Calculated properties

SiHCl3 on fluorinated bixbyite In2O3(111) (3.4 bridging F/nm²), molecular adsorption, coverage 0.56 nm⁻² | HSE06-D3//r²SCAN+rVV10 (remark: not checked against measurements; at best metastable, as a reacted form is lower in r2SCAN+rVV10) | electronic adsorption energy ΔE_ads, exothermic negative: -1.16 eV
an O vacancy in amorphous In-Ga-Zn oxide (In:Ga:Zn = 2:3:1), 174-atom sample no. 4 | DD-PBE0 + transition-state theory with r²SCAN prefactors (remark: a learned potential made the glass; not checked against measurements; corrected for the glass's own relaxation) | log10 of the defect diffusion coefficient in cm²/s for charge state +2 at 100 °C: -17.9 | log10 of the defect diffusion coefficient in cm²/s for charge state +2 at 200 °C: -14.3 | log10 of the defect diffusion coefficient in cm²/s for charge state +2 at 300 °C: -11.9 | log10 of the defect diffusion coefficient in cm²/s for charge state +2 at 400 °C: -10.2
HfO2 in Pca21, (100) cleavage, polar orthorhombic structure, axes b < c < a, cut between atomic planes 0.17 Å apart, with O outermost on both sides | DFT (r2SCAN) | cohesive stress at a rigid separation of 1.05 Å: 25.4 GPa | cohesive stress at a rigid separation of 1.4 Å: 15.4 GPa | cohesive stress at a rigid separation of 1.9 Å: 7.09 GPa | cohesive stress at a rigid separation of 2.6 Å: 2.48 GPa | cohesive stress at a rigid separation of 3.6 Å: 0.56 GPa
wurtzite GaN, (H_{i} + N_{i}) complex, total magnetization (μB): 1 for q = +1, 0 for q = 0 | DFT (r2SCAN) (remark: such barriers missed their lab check, and real ones can be far lower) | classical barrier to electron trapping by the defect in charge state +1, from configuration-coordinate curves: 0.07 eV | electron capture barrier from Marcus theory (initial charge state +1): 0.03 eV | Marcus barrier height for hole trapping at the defect with charge 0: 0.05 eV
Si(111), with one CH3 on each top Si atom, etch step (*Si)3Si(CH3) + HCl(g) → (*Si)3SiCl + CH4(g) (HCl replacing CH3), 1.15 nm² cell | transition-state theory on HSE06-D3(BJ)//r²SCAN+rVV10 (remark: r2SCAN+rVV10 missed its lab check on barriers; a lower path may exist) | log10 of the elementary-step rate per free surface site in s⁻¹ from the gas at p = 1 Torr and T = 25 °C: -32.4 | log10 of the elementary-step rate per free surface site in s⁻¹ from the gas at p = 1 Torr and T = 250 °C: -16.9 | log10 of the elementary-step rate per free surface site in s⁻¹ from the gas at p = 1 Torr and T = 600 °C: -8.6 | log10 of the rate constant in s⁻¹ for reaction from the adsorbed state at 25 °C: -25.8
amorphous indium-zinc oxide (1:3 In:Zn), O atom (bonded to 1 In and 2 Zn at 1.91 to 2.09 Å), quenched, defect-free, sample ID 6 | LAK on r²SCAN geometries (remark: such values missed their lab check; a learned potential made the glass) | nuclear quadrupole coupling constant C_Q of ¹⁷O: 4.78 MHz
Rh(hfac)(CO)2 adsorbed on Rh(111) precovered with 2.5 CH3 per nm², 1.57 nm² cell, hfac: hexafluoroacetylacetonate | optB88-vdW//rev-vdW-DF2 (remark: the same calculation in rev-vdW-DF2 missed its lab check on clean surfaces; the search may have missed a lower arrangement of the layer) | adsorbate binding energy (negative = attractive): -3.66 eV | ΔE_ads relative to the clean surface (positive = weaker adsorption): -0.25 eV
I at one Si site 0.6 Å deep in the Si-terminated hexagonal MoSi2(10-11) slab, iodine relaxes away from the ideal site | rev-vdW-DF2 (remark: this method missed its lab check on pure metals) | ΔE for host + HI(g) → host with I replacing one Si + ½ H2(g) + Si(s): -0.70 eV | solute segregation energy (zero at the corresponding site 4.5 Å deep, negative where this site is more stable): -4.93 eV
NH2/NH-terminated β-Si3N4(10-10) (4.5 NH2 nm⁻², 4.5 NH nm⁻²), band of the N-H stretch of hydrogen-bonded NH bonded to two Si (one mode per cell) at the reacting site after the step N-H* + SiMe3(NMe2) → N-SiMe3* + HNMe2, supercell cross-section 1.3 nm² | r²SCAN+rVV10 (remark: the product may have lower forms) | average bond length for the stretching mode: 1.025 Å | k∥ (Cartesian, interatomic, along the bond): 36.9 eV/Å² | HB length (H...N): 2.12 Å
α-cristobalite SiO2(101) surface with 4.9 single silanols/nm², etch step (*O)2SiF2 + HCl(g) + NH3(g) → (*O)SiClF2 + *OH + NH3(g) (HCl breaking the Si-O back bond, with NH3 as the proton's relay; once the site has reacted with 1 HF), supercell cross-section 1.63 nm² | HSE06-D3(BJ)//r²SCAN+rVV10 with a ωB97M-V cluster correction (remark: r2SCAN+rVV10 missed its lab check on barriers; a higher saddle may lie on the way; the saddle covers only a later part of the step; the saddle covers only part of the step) | energy barrier for the back reaction from the adsorbed product complex: 0.08 eV
amorphous In-Ga-Zn oxide (In:Ga:Zn = 1:3:2), H atom (neighbours Zn at 1.72 Å (which has 3 O), Zn at 1.75 Å (3 O); nearest O at 2.71 and 2.80 Å) at an O vacancy holding two H (charge 0; as two H on metals; the missing O was bonded to 1 Ga and 3 Zn; nearest metals Zn at 1.7 Å, Zn at 2.0 Å, Ga at 2.3 Å, Zn at 2.9 Å and Ga at 3.2 Å) | HSE06 on r²SCAN geometries (remark: such values missed their lab check, which had only other elements; a learned potential made the glass) | nuclear quadrupole coupling constant C_Q of ²H: -0.040 MHz | electric field gradient asymmetry parameter: 0.87
monoclinic Ga2O3, Se_{O}, 3-coordinated O site (2 octahedral Ga neighbours), q = +2, off-center Se, phonon–free-carrier scattering excluded, averaged over directions | PBEsol (partly with r²SCAN force constants) + T-matrix and Boltzmann transport (remark: the same calculation in r2SCAN missed its lab check on dopants that give free carriers; the defect's scattering is probably a little low) | 300 K lattice thermal conductivity at a defect density of 1E17 cm-3: 17.0 W/(m·K) | phonon thermal conductivity at 300 K and a defect density of 1 × 10¹⁸ cm⁻³: 16.9 W/(m·K) | lattice thermal conductivity at 300 K for a defect concentration of 1 × 10¹⁹ cm⁻³: 16.1 W/(m·K) | lattice heat conductivity for 1 × 10²⁰ defects per cubic centimetre at 300 K: 11.8 W/(m·K) | lattice thermal conductivity κL (300 K, 1e21 defects/cm³): 5.55 W/(m·K)